First-principles data

silver copper sulfide (AgCuS) [Cmcm, no. 63], (100) facet, thickness t = 3.9 Å; LDA; ionization energy: 5.7 eV
3C-Ag, (001) facet, thickness t = 16.0 Å; LDA; work function: 4.7 eV; vs lab value: work function = 4.64 eV (fcc, single crystal, (001) face)
intermetallic CuAl2 [I4/mmm, no. 139], nickel incorporated on the copper sublattice (Ni_Cu), 1 out of 9; PBE+D3(BJ); ΔE_sub: -0.9 eV
ordered TiSi0.5Ge0.5 [Pmmm, no. 47], gallium incorporated on the silicon sublattice (Ga_Si), 1 out of 8; GGA-PBEsol; ΔE_sub: 0.2 eV
chalcopyrite AlCuS2, neutral interstitial oxygen (O_i), simulation box of 32 atoms; GGA-PBEsol; maximum host-atom displacement Δr_max: 0.580 Å
intermetallic ZrCrRu2 [P4/mmm, no. 123], (110) facet, thickness t = 8.9 Å; GGA-PBEsol; work function: 4.3 eV
intermetallic Fe2CoAu [Pmmm, no. 47]; EAM (force field) (remark: doubtful: it relaxed to a cell whose proportions differ from the given one's by over 8%); volume per atom: 13 Å³/atom
ordered W0.25Mo0.75N [P-6m2, no. 187], neutral nitrogen vacancy (V_N) (next to 3 Mo and 3 W), 32-atom simulation cell, with respect to the elemental phases; PET-OMat-S (machine-learned potential); defect formation enthalpy ΔHf: 1.4 eV
lanthanum yttrium niobium oxide (LaYNb2O8) [C2, no. 5], neutral native lanthanum interstitial (La_i), simulation box of 24 atoms; GGA-PBE; max. atomic spin moment ms: 0.302 μ_B
intermetallic NiAl [P6/mmm, no. 191], (10-11) facet, thickness t = 4.8 Å; EAM (force field); surface energy γ: 1.8 J/m^2
ordered Hf0.5Ti0.5N [C2, no. 5]; GGA-PBEsol; lattice constant a: 5.357 Å; b-axis lattice constant: 9.277 Å; cell parameter along the c axis: 5.351 Å
ScSb3Se2Te4, neutral antisite selenium on the antimony sublattice (Se_Sb) (site 1 of 3) in a sheet, simulation box of 20 atoms; GGA-PBE; calculated largest energy gap near the Fermi level: 0.519 eV; calculated HOMO-LUMO gap: 0.000 eV